Calculations on a substitutional fluorine impurity (F_O) in amorphous InGaZnO₄ prepared by melt quenching at 270 K/ps (charge -1, as a fluoride ion, with two electrons trapped near it, with F bonded to Ga at 1.91 Å, Zn at 2.08 Å, In at 2.26 Å) with r2SCAN meta-GGA (remark: a learned potential made the glass; in a larger cell the conduction band may take its electrons) yield a highest harmonic wavenumber of the defect's atoms, with the host held of 417 cm-1 and a Bader charge of that F of -0.77 e.